Simulation summary

Q: What does r²SCAN+rVV10 give for Bi2ZrSnS6 (space group P2_1/m, no. 11)?
A: The volumetric mass density is 5.32 g cm⁻³, the formation energy with respect to competing phases is 29 meV/atom and the cohesive energy (E_coh) is 4.15 eV atom⁻¹.

Q: What does r²SCAN+rVV10 give for InGa3Te8Cl12 (space group R32, no. 155)?
A: The volumetric mass density is 3.82 g cm⁻³, the formation energy with respect to competing phases is 47 meV/atom and the cohesive energy (E_coh) is 2.86 eV atom⁻¹.

Task: estimate the r²SCAN+U result for MgGe2VO6 (space group R-3, no. 148).
Answer: volumetric mass density 5.30 g cm⁻³ and formation energy with respect to competing phases 44 meV/atom

Q: What does r²SCAN+rVV10 give for MoP2S2 (space group P3m1, no. 156)?
A: The volumetric mass density is 3.80 g cm⁻³, the formation energy with respect to competing phases is 27 meV/atom and the cohesive energy (E_coh) is 4.42 eV atom⁻¹.

Task: estimate the r²SCAN+U+rVV10 result for PtTiSF6 (space group P2_1, no. 4).
Answer: volumetric mass density 5.05 g cm⁻³ and formation energy with respect to competing phases 202 meV/atom

Task: estimate the DFT (r2SCAN) result for NaLi4Sc6Cr3O6(CO3)10 (space group P-1, no. 2).
Answer: volumetric mass density 3.16 g cm⁻³, formation energy with respect to competing phases 18 meV/atom and cohesive energy (E_coh) 6.00 eV atom⁻¹

Q: What does r²SCAN+rVV10 give for RhZrTe4 (space group P2_1/m, no. 11)?
A: The volumetric mass density is 7.00 g cm⁻³, the formation energy with respect to competing phases is 35 meV/atom, the cohesive energy (E_coh) is 4.37 eV atom⁻¹ and the density of states at the Fermi level is 0.28 per eV per atom.

Q: What does DFT (r2SCAN) give for Re3MnC (space group P6_3mc, no. 186)?
A: The volumetric mass density is 16.28 g cm⁻³, the formation energy with respect to competing phases is 120 meV/atom, the cohesive energy (E_coh) is 6.63 eV atom⁻¹ and the density of states at the Fermi level is 0.59 per eV per atom.

When BaZnSnSe4 (orthorhombic) is measured, the density is 5.081 g/cm³ (calculated from X-ray cell).
Task: estimate the DFT (r2SCAN) result for BaZnSnSe4 (space group P4/nbm).
Answer: volumetric mass density 4.98 g cm⁻³, formation energy with respect to competing phases -6 meV/atom and cohesive energy (E_coh) 3.56 eV atom⁻¹

Q: What does DFT (r2SCAN) give for CoGaB (space group Immm, no. 71)?
A: The volumetric mass density is 6.81 g cm⁻³, the cohesive energy (E_coh) is 4.70 eV atom⁻¹ and the density of states at the Fermi level is 0.34 per eV per atom.

Q: What does DFT (r2SCAN) give for ThMn4C4 (space group I4/m)?
A: The volumetric mass density is 8.04 g cm⁻³, the formation energy with respect to competing phases is 99 meV/atom, the cohesive energy (E_coh) is 5.56 eV atom⁻¹ and the density of states at the Fermi level is 0.41 per eV per atom.

Q: What does r²SCAN+rVV10 give for VSCl (space group P2_1/m, no. 11)?
A: The volumetric mass density is 3.29 g cm⁻³, the formation energy with respect to competing phases is 32 meV/atom and the cohesive energy (E_coh) is 4.53 eV atom⁻¹.

Task: estimate the r²SCAN+rVV10 result for IrWSe5 (space group P-1, no. 2).
Answer: volumetric mass density 8.15 g cm⁻³, formation energy with respect to competing phases 87 meV/atom, cohesive energy (E_coh) 4.58 eV atom⁻¹ and density of states at the Fermi level 0.27 per eV per atom

Task: estimate the DFT (r2SCAN) result for ScRhCu2 (space group Pma2, no. 28) (ISPIN = 1).
Answer: volumetric mass density 8.08 g cm⁻³, cohesive energy (E_coh) 4.78 eV atom⁻¹ and density of states at the Fermi level 0.305 per eV per atom

Q: What does DFT (r2SCAN) give for Cu5AlO4 (space group P4/mmm, no. 123)?
A: The volumetric mass density is 6.30 g cm⁻³, the formation energy with respect to competing phases is 311 meV/atom, the cohesive energy (E_coh) is 4.36 eV atom⁻¹ and the density of states at the Fermi level is 0.31 per eV per atom.

Q: What does r²SCAN+rVV10 give for V2Mo3S10 (space group Cmcm)?
A: The volumetric mass density is 4.43 g cm⁻³, the cohesive energy (E_coh) is 4.91 eV atom⁻¹ and the density of states at the Fermi level is 0.15 per eV per atom.

Task: estimate the r²SCAN+U+rVV10 result for Cu2FeGaRh2O7 (space group R3m, no. 160).
Answer: volumetric mass density 6.48 g cm⁻³ and formation energy with respect to competing phases 56 meV/atom

Task: estimate the r²SCAN+U+rVV10 result for LaFeSnO5 (space group C2/c, no. 15).
Answer: volumetric mass density 6.01 g cm⁻³ and formation energy with respect to competing phases 76 meV/atom

Q: What does DFT (r2SCAN) give for LaFeGeO5 (space group C2/c, no. 15)?
A: The volumetric mass density is 5.68 g cm⁻³, the formation energy with respect to competing phases is 21 meV/atom and the cohesive energy (E_coh) is 5.77 eV atom⁻¹.

Q: What does DFT (r2SCAN) give for CaTiO (space group P-3m1, no. 164)?
A: The volumetric mass density is 3.68 g cm⁻³, the cohesive energy (E_coh) is 4.98 eV atom⁻¹ and the density of states at the Fermi level is 0.464 per eV per atom.

Task: estimate the DFT (r2SCAN) result for Mg2IrO4 (space group Imma).
Answer: volumetric mass density 6.56 g cm⁻³, formation energy with respect to competing phases 77 meV/atom and cohesive energy (E_coh) 5.16 eV atom⁻¹

Q: What does DFT (r2SCAN) give for Sr2NiPd3 (space group R-3m, no. 166)?
A: The volumetric mass density is 7.93 g cm⁻³, the formation energy with respect to competing phases is 61 meV/atom, the cohesive energy (E_coh) is 3.90 eV atom⁻¹ and the density of states at the Fermi level is 0.53 per eV per atom.

Task: estimate the DFT (r2SCAN) result for ThZrNbSb (space group P21/m).
Answer: volumetric mass density 8.92 g cm⁻³, cohesive energy (E_coh) 5.62 eV atom⁻¹ and density of states at the Fermi level 0.853 per eV per atom

Q: What does DFT (r2SCAN) give for Zn5Fe5GaGeS16 (space group P1)?
A: The volumetric mass density is 3.58 g cm⁻³, the formation energy with respect to competing phases is 62 meV/atom and the cohesive energy (E_coh) is 3.68 eV atom⁻¹.